{"compound": "m-HfO2", "system": "Ru dopant on a Hf site, net spin 0 μB at charge -2 and 1 μB at charge -3", "method": "hybrid DFT (HSE06)", "remark": "a lower electronic state was found; one charge is never the lowest (negative U); the carrier changes its orbital on the way; one vibration describes it poorly; from an extrapolated curve; such barriers missed their lab check, and real ones can be far lower", "height of the crossing point above the initial-state minimum in the configuration coordinate diagram, electron capture at q = -2 [eV]": 1.08, "electron capture barrier from Marcus theory (initial charge state -2) [eV]": 0.41}